DFT results

Within PET-MAD, a (010)-oriented orthorhombic YNiGa<sub>2</sub> surface (Cmcm) is found to have an E<sub>TS</sub> for NH<sub>3</sub> dissociation (relaxed and evaluated with an ML potential) of -0.15 eV, an adsorption energy of intact NH<sub>3</sub> from a machine-learned potential, with geometries optimized by the same potential of -1.07 eV and a MLIP energy of adjacent coadsorbed NH<sub>3</sub> fragments (MLIP-relaxed structures) of -1.31 eV.

a (110)-oriented tetragonal Na<sub>2</sub>CaMg surface (P4mm) was studied in PET-MAD, where its E<sub>TS</sub> for NH<sub>3</sub> dissociation (relaxed and evaluated with an ML potential) equals 0.20 eV, its adsorption energy of intact NH<sub>3</sub> from a machine-learned potential, with geometries optimized by the same potential equals -0.82 eV and its MLIP energy of adjacent coadsorbed NH<sub>3</sub> fragments (MLIP-relaxed structures) equals -1.82 eV.